First-principles data

Crystal; Symmetry; System; Theory; Remark; net magnetization [μB per atom]
chromium thiochloride; Pmmn; free-standing 2D crystal, layer count 2; vdW-DF; -; 1.00
CsRbMn2Br6; P-6m2; -; HISS; not the ground state; 1.00
yttrium manganese aluminum germanide (Y₃MnAl₃Ge₂); P-62m; -; HSE06; not the ground state; 0.35
AsC₂GaMn₄; P-6m2; -; r2SCAN; -; 1.05